Q: What does GGA-PBEsol give for a sheet of CuSnO2?
A: The lattice constant a is 3.782 angstrom, the mean NN distance is 1.998 angstrom and the vertical distance between the top and bottom atoms is 1.517 angstrom.

Q: What does DFT-LDA give for 8H-ZnS (-0.5% (10$\bar{1}$0) biaxial strain)?
A: The theoretical E$_{g}$ (direct) is 1.829 eV.
When unstrained ZnS (8H, P63mc) is measured, the band gap is 3.83 eV.

Task: estimate the GGA-PBEsol result for anatase TiO$_{2}$.
Answer: lattice constant a 3.773 angstrom, c-axis lattice parameter 9.565 angstrom, ρ 3.896 g cm⁻³, mean NN distance 1.930 angstrom, shortest O nearest-neighbour distance 1.930 angstrom and maximum distance from O to its first-shell neighbors 1.985 angstrom
Measurements on it find a = 3.784, c = 9.515 Å (anatase) and a density of 3.893 g/cm³ (anatase, 298 K, X-ray diffraction).

Task: estimate the DFT-LDA result for ZrIr4Ag (F-43m).
Answer: DOS near E$_{F}$ (about ±0.2 eV) 1.087 states/eV per atom